crystal  symmetry  theory  net magnetic moment [μB per atom]
Hf3Ge2  P4/mbm  DFT-r2SCAN  0.0
rhombohedral BaBiO3  R-3, No. 148  DFT-r2SCAN  0.0
W2PSe4Cl3  R3, No. 146  r2SCAN+rVV10  0.0
Ti6SbSe  Pm-3  DFT-PBE  0.0
GeAs4S4  I41/a  r2SCAN+rVV10  0.0
CrSI  F-43m, No. 216  r2SCAN+rVV10  1.0
MnIr4  I4/m, No. 87  DFT-r2SCAN  0.0
ZrTiNb2  Fm-3m  DFT-r2SCAN  0.3
Sn(NH3)F2  Cm, No. 8  HSE06+D3  0.0
MoOF4  I4  r2SCAN+D4  0.0
La2ZnGeN4  P21/m, No. 11  DFT-r2SCAN  0.0
MgRhGeH  P4/nmm, No. 129  DFT-PBEsol  0.0